Ni2MgSi2 (I4/mmm, No. 139), germanium replacing silicon (GeSi), 1 in 10 by r2SCAN => density of states within about 0.4 eV of the Fermi level 0.466 states/eV per atom
Al5InP2As4 (P1, No. 1), neutral aluminum antisite on the arsenic site (AlAs) (site 1 of 4), 24-atom cell, from the pure elements by LDA (remark: doubtful: it includes the strain energy of another functional's geometry) => formation energy 3.48 eV
Mg6PtIn2 (P31m), Ga substituting for In, 1 in 12 by HSEsol => density of states within about 0.4 eV of the Fermi level 0.311 states/eV per atom
ZnCsAs (C2/m, No. 12), (010) surface plane, 8.3 Å film by r²SCAN+SOC (remark: doubtful: it includes the strain energy of another functional's geometry) => surface energy 0.42 J/m²